Task: estimate the transition-state theory on rev-vdW-DF2//r2SCAN+rVV10 (no better than guessing on published processes) result for the initial uptake of MoCl5 after the inhibitor (dimethylamino)trimethylsilane (100 Pa; a full layer wherever it stays) on bare Mo(110) versus dried amorphous SiO2, with strained, exposed Si and 1.4 free OH per nm² (precursor pressure of 10 Pa) (remark: this method missed its lab check on sticking probabilities; first steps on ideal surfaces, not a film's selectivity; one patch of a glass that a learned potential made; the slab has a lower form; this approach missed its lab check on selectivity; uptake on Mo(110) may be too high).
Answer: log10 of the uptake rate on Mo(110) over that on dried SiO2 (250 °C) 8.7

Task: estimate the HSE06 ΔSCF on r2SCAN geometries result for an O atom (neighbours Zn at 1.97 Å (which has 4 O), In at 2.13 Å (6 O), Zn at 2.13 Å (4 O), In at 2.15 Å (5 O); 2.89 Å from the defect) at an O vacancy (charge +2; the missing O was bonded to 2 Ga and 1 Zn; nearest metals Zn at 2.1 Å, Ga at 2.3 Å, Ga at 2.8 Å, Zn at 3.1 Å and In at 3.1 Å) in amorphous indium gallium zinc oxide with an atomic ratio of In:Ga:Zn = 2:1:2 (remark: not checked against measurements; a learned potential made the glass; without the cell's charged background, about 0.2 eV higher per unit of positive charge).
Answer: O 1s XPS binding energy shift vs. the mean over O atoms in the defect-free film -0.39 eV

Q: What does PBEsol ΔSCF on r2SCAN+rVV10 geometries give for a Si atom (bonded to 4 Br, and to O of the surface) of intact adsorbed SiBr4 on amorphous Al$_2$O$_3$ with 7.2 OH groups/nm² (at a coverage of 0.90/nm²) (remark: its lab check passed, but had no case like this; one small patch, and a learned potential made the glass; the surface is metastable, as it has a lower form; at best metastable, as a reacted form is lower)?
A: The Si 2p3/2 binding energy (referenced to the vacuum level of the adsorbate-free surface, calibrated to one measured line) is 107.96 eV.

Q: What does ωB97M-V//r2SCAN+rVV10 with a CCSD(T) cluster correction give for the reaction SiH2CH3* → SiH* + CH4(g) (elimination from an adsorbed fragment; the group's CH3 leaves with one of its own H atoms) at the two atoms of one dimer (Ge-SiH2CH3 and Ge-H) on Ge(001)-(2×1):H surface, apart from the reacting sites (A = 2.56 nm² per surface cell) (remark: not checked against measurements)?
A: The reaction barrier referenced to the starting point of the path is 2.91 eV, the barrier for the back reaction of the adsorbed products is 1.24 eV and the overall activation energy, largest rise from any state to a later one, with desorption included is 2.91 eV.

Q: What does DFT (LDA) give for Ca-doped rocksalt Al$_{0.75}$Sc$_{0.25}$N with 6.25% cation substitution and charge-compensating vacancies on 2.08% of the nitrogen sites (no applied stress, one SQS realization with cell contents Al$_{33}$Sc$_{12}$Ca$_3$N$_{47}$) (remark: not checked against measurements)?
A: The unit-cell parameter a is 4.192 angstrom.

Q: What does r2SCAN+rVV10 give for monoclinic (P21/c) Hf0.5Zr0.5O2 with Si on 3.12% of the cation sites and uncompensated vacancies on 3.12% of the O sites (stress-free, one quasi-random Zr16Hf15SiO62 cell)?
A: The effective coordination number of oxygen is 3.3 and the average bond length of O is 2.115 angstrom.

Q: What does TASK on r2SCAN geometries give for SiGe (F-43m) with Ga on 3.7% of the Si sites (8.7×10²⁰ cm⁻³) (ordered alloy, periodic array of neutral dopants, at the undoped r2SCAN lattice, no spin-orbit coupling) (remark: not checked against measurements)?
A: The distance of the Fermi level below the top of the valence band when as many holes are added to the undoped host's rigid bands is 0.364 eV and the rigid-band density of states at the Fermi level of the undoped host at the same hole concentration is 3.9e+21 per eV per cm³.

Q: What does HSE06 on r2SCAN geometries give for an H atom (of a hydroxyl; nearest O at 0.963 and 2.81 Å; its O has Ga at 1.98 Å (which has 5 O), Ga at 2.04 Å (5 O), Zn at 2.40 Å (5 O)) at interstitial H (charge -1; as a hydroxyl; nearest metals Ga at 2.6 Å, Ga at 2.6 Å, Zn at 3.1 Å, Zn at 3.1 Å and Zn at 3.2 Å) in amorphous phase of InGaZnO$_4$ (3 K/ps quench) (remark: such values missed their lab check, which had only other elements; a learned potential made the glass; metals trap two of the electrons, and in HSE06 such forms are almost never as stable as charge +1; includes a lasting rearrangement of the glass)?
A: The nuclear quadrupole coupling constant C_Q of ²H is 0.313 MHz and the electric field gradient asymmetry parameter is 0.03.

Task: estimate the r2SCAN+rVV10 result for a gain peak (mostly the symmetric C-H stretch of CH3 bonded to Si) in the infrared difference spectrum (after less before, reacting groups only, field normal to the surface, 20 cm-1 line width) of the step N-H* + SiMe3Cl → N-SiMe3* + HCl on β-Si3N4(0001) with 6.0 NH2 and 6.0 NH per nm² (1.5 nm² cell) (remark: not checked against measurements; the product may have lower forms).
Answer: increase in infrared intensity per cell (equivalent single line of the same height) 3.7 km/mol

Task: estimate the scalar-relativistic r2SCAN result for an isolated pair of neutral Nb and La atoms (lowest electronic state found, the interaction energy over the bare nuclei's repulsion) (remark: not checked against measurements; r2SCAN's free La atom has a configuration that isn't the lowest in CCSD(T)).
Answer: interatomic screening function at 1.1 Å separation 0.00548, interatomic screening function at 1.2 Å separation 0.00390, interatomic screening function at 1.3 Å separation 0.00272, interatomic screening function at 1.4 Å separation 0.00183, interatomic screening function at 1.5 Å separation 0.00119 and interatomic screening function at 1.6 Å separation 0.000723

Q: What does r2SCAN+rVV10 give for polar orthorhombic (Pca21) ZrO2 with N on 1.56% of the anion sites and F on 1.56% of the anion sites (Zr$_{32}$O$_{62}$NF cell at its equilibrium lattice parameters)?
A: The density is 6.023 g/cm^3 and the effective polar vibrational mode frequency is 308 cm^-1.

Q: What does RPBE on rescaled r2SCAN geometries give for B bound to the Ti vacancy in titanium trialuminide [I4/mmm, #139] (B next to 5 Al and 3 Ti, host Al displaced off the lattice sites, including the vacancy's formation, B taken from B2H6 with release of H2, removed Ti referred to the pure element) (remark: not checked against measurements; a site further from the vacancy may bind it more)?
A: The solution energy without ZPE correction is 3.37 eV and the energy of solution corrected for zero-point vibrations using r2SCAN frequencies is 3.01 eV.

Q: What does ωB97M-V//ωB97X-D3(BJ) give for gaseous PGMEA (name: 1-methoxy-2-propyl acetate)?
A: The change in cation energy upon geometry optimization from the neutral structure (cation rearranges) is -1.55 eV.

Q: What does r2SCAN on HSE06 geometries give for a N dopant on an O site (N$_{O}$) in ferroelectric orthorhombic hafnium(IV) oxide (charge +2, spin 1/2, on the O site with 3 Hf at a mean 2.10 Å, about C1 symmetry, nucleus: Hf with 6 O at 1.99 to 2.28 Å and 1 N at 2.10 Å, 2.1 Å from the atom with the most spin) (remark: the electron may be partly the host's own)?
A: The net spin within the atom's Voronoi cell is 0.000 electrons.

Q: What does DFT-HSE06 give for a Te dopant on an O site (Te$_{O}$) in β-gallium sesquioxide [C2/m, #12] (O site with 3 Ga ligands, mean bond length 1.91 Å, net spin moment 0 μB when the charge is +4 and 1 μB when it is +3) (remark: the same atoms are lower as another defect; a lower electronic state was found; one charge is never the lowest (negative U); one vibration describes it poorly; the host also self-traps holes; such barriers missed their lab check, and real ones can be far lower)?
A: The E$_b$,p (classical, CC diagram, q = +3 before capture) is 0.00 eV.

Q: What does r2SCAN+rVV10 give for a (10$\bar{1}$0)-cut slab of B4 (wurtzite, P63mc) ZnO with 3 cationic layers and vacuum on both sides (bare surfaces) (remark: not checked against measurements)?
A: The effective CN in cation plane 1, numbered from the surface inward and averaged over both faces is 3.4 and the effective CN in cation plane 2, numbered from the surface inward and averaged over both faces is 4.0.

Q: What does ωB97M-V//ωB97X-D3(BJ) give for the gas-phase dissociation RhCp(CO)(PF3)⁺ → Rh(CO)(PF3) + Cp⁺ (remark: not checked against measurements)?
A: The energy change on dissociation at 0 K is 4.76 eV.

Q: What does rev-vdW-DF2 with spin-orbit coupling give for a parallel bilayer of HfSe2 on GaSe in AbbA CaB stacking (sites lettered from the bottom, anions in capitals, strained to a common lattice) (remark: not checked against measurements)?
A: The Γ-point valence band edge referenced to the upper vacuum level is -5.539 eV, the layer-resolved VBM weight (layer 1, numbered bottom to top) is 0.00 %, the layer-resolved VBM weight (layer 2, numbered bottom to top) is 100 %, the E$_{CBM}$ at M w.r.t. the vacuum above the top surface is -5.161 eV, the fraction of the CBM probability density in layer 1 from the bottom is 1 % and the fraction of the CBM probability density in layer 2 from the bottom is 99 %.

Task: estimate the RPBE result for the coincidence interface of tetragonal MoSi2(110) with β-Si3N4(0001) (surface cell ratio 3:1, misorientation 29.9°, ε1 = 3.1% and ε2 = 2.8% in Si$_3$N$_4$) (remark: the same calculation in r2SCAN missed its lab check; an idealized interface; a lower structure may exist).
Answer: work of adhesion (W$_{adh}$) 1.76 J/m² and work of separation along the original interface plane, each face keeping its interfacial atoms 1.76 J/m²

Task: estimate the r2SCAN+rVV10//rev-vdW-DF2 result for the reaction Ir(Cp)* → Ir* + (Cp)* on Ir(211) (remark: this method puts whole depositions too far uphill).
Answer: ΔE of reaction with adsorbates at infinite separation -0.06 eV

Task: estimate the scalar-relativistic r2SCAN result for a neutral Mn atom interacting with a neutral Tl atom in vacuum (most stable electronic state found, E = 0 for the dissociated atoms) (remark: not checked against measurements).
Answer: energy relative to the separated atoms at R = 0.7 Å 777.8 eV, energy relative to the separated atoms at R = 0.8 Å 457.3 eV and energy relative to the separated atoms at R = 0.9 Å 282.7 eV

Q: What does rev-vdW-DF2 give for cyclic C(O)CCHCHCHCHCHCH adsorbed on the Cu(111) surface?
A: The minimum bond length from adsorbed-species oxygen to surface copper is 2.02 angstrom, the minimum bond length from adsorbed-species carbon to surface copper is 2.01 angstrom, the length of the O–C bond in the adsorbed state is 1.34 angstrom and the longest C–C bond in the adsorbed species is 1.47 angstrom.

Q: What does r2SCAN+rVV10 give for manganese cluster (n = 6) on a bare GaN(10$\bar{1}$0) substrate (before reaction with the surface) (remark: this method missed its lab check; a larger cell may hold a lower, longer shape; the flat form isn't level)?
A: The energy of the heaped or upright form less the flat-lying form is 0.42 eV.

Q: What does ωB97M-V//ωB97X-D3(BJ) give for gaseous SnMe2Br (name: bromodimethyltin)?
A: The cation relaxation energy (E$_{relaxed}$ − E$_{neutral}$ geometry) is -0.97 eV and the E(anion, optimized) − E(anion, neutral geometry) is -0.68 eV.

Q: What does r2SCAN on HSE06 geometries give for the C–Sn complex (C$_{O}$–Sn$_{Si}$) in α-quartz silicon(IV) oxide [P3$_2$21, #154] (charge -1, spin 1/2, about C1 symmetry, nucleus: Sn with 3 O at 1.96 Å and 1 C at 2.02 Å, part of the defect, 2.02 Å from the atom with the most spin)?
A: The net spin within the atom's Voronoi cell is 0.025 electrons.

Q: What does optB88-vdW//rev-vdW-DF2 give for the dissociation of adsorbed AlBr into adsorbed Al and Br on the Al-terminated Al$_3$Ta(110) surface (remark: this method puts whole depositions too far uphill; the surface itself rearranges)?
A: The ΔE of reaction with adsorbates at infinite separation is -0.28 eV.

Task: estimate the LAK on r2SCAN geometries result for an O atom (bonded to 3 In and 1 Ga at 1.89 to 2.36 Å) in amorphous indium gallium zinc oxide with an atomic ratio of In:Ga:Zn = 4:2:3 (pristine, quenched model 1) (remark: such values missed their lab check; a learned potential made the glass).
Answer: ¹⁷O C_Q 1.49 MHz

Q: What does DFT-r2SCAN give for an O atom (neighbours Zn at 1.91 Å (which has 4 O), In at 2.16 Å (5 O), In at 2.24 Å (6 O), In at 2.33 Å (6 O)) in amorphous indium gallium zinc oxide with an atomic ratio of In:Ga:Zn = 3:2:1 (pristine, quenched model 2) (remark: not checked against measurements; a learned potential made the glass)?
A: The initial-state O 1s core-level binding energy shift relative to the O average in the defect-free film is 0.10 eV.

Task: estimate the DFT-r2SCAN result for B on Ti's site in amorphous Ti42C17N41 (mean over sites) (remark: not checked against measurements; a learned potential made the glass; sites were chosen for an easy hop of the host's atom).
Answer: migration barrier into a neighboring Ti vacancy 1.63 eV

Task: estimate the optB88-vdW//rev-vdW-DF2 result for the reaction Mo(PhMe)2(g) + 7 N2H4(g) → Mo(s) + 14 HCN(g) + 15 H2(g) (remark: this method missed its lab check, putting depositions too far uphill).
Answer: ΔE$_{el}$ for the reaction 15.12 eV, reaction free energy at 200 °C with each gas at 1 bar -3.38 eV, reaction free energy at 300 °C with each gas at 1 bar -6.37 eV and reaction free energy at 400 °C with each gas at 1 bar -9.39 eV

Q: What does scalar-relativistic CCSD(T) give for an isolated pair of neutral Li and Co atoms (lowest electronic state found, relative to the separate atoms) (remark: not checked against measurements)?
A: The energy relative to the separated atoms at R = 1.4 Å is 2.187 eV, the energy relative to the separated atoms at R = 1.5 Å is 1.258 eV, the energy relative to the separated atoms at R = 1.6 Å is 0.543 eV, the energy relative to the separated atoms at R = 1.8 Å is -0.415 eV and the energy relative to the separated atoms at R = 2 Å is -0.913 eV.

Q: What does DD-r2SCAN give for Si-vacancy-assisted migration of Si-site As in 4H-carborundum [P6$_3$mc, #186] (path: the lowest for long-range travel within one plane, charge -2) (remark: a rival form or path lies close; the supercell may bias an open shell's anisotropy; not checked against measurements)?
A: The strain derivative of the migration barrier for biaxial strain in the (001) plane (tensile positive) is -13 meV/%, the lower limit over orientations of the slope of hopping barrier versus tensile strain, uniaxial loading along [100] is -41 meV/% and the largest (most positive) strain coefficient of the migration energy among orientations, under uniaxial tension along [100] is 61 meV/%.